Simulation summary

HSE06 on r2SCAN geometries run on amorphous indium-zinc oxide (1:5 In:Zn), H atom (of a hydroxyl; nearest O at 0.996 and 1.71 Å; its O has Zn at 1.98 Å (which has 3 O), Zn at 2.01 Å (5 O), Zn at 2.08 Å (4 O)) at interstitial H (charge -1; as a hydroxyl; nearest metals Zn at 2.4 Å, Zn at 2.4 Å, Zn at 2.4 Å, Zn at 2.6 Å and Zn at 2.7 Å) (remark: such values missed their lab check, which had only other elements; a learned potential made the glass; metals trap two of the electrons, and in HSE06 such forms are almost never as stable as charge +1; includes a lasting rearrangement of the glass) finished: ²H C_Q = 0.198 MHz, electric-field-gradient (EFG) asymmetry η = 0.02